Simulation summary

* Si-terminated hexagonal MoSi2(10-11) surface with a layer of adsorbed Mo atoms, 1.07 nm² cell: optB88-vdW//rev-vdW-DF2 (remark: not checked against measurements; the surface itself rearranges; at best metastable in rev-vdW-DF2; may be far too high, as forms that rebuild the surface were set aside) mean formation energy per adsorbate (19.7 per nm², against Mo(s)) 0.62 eV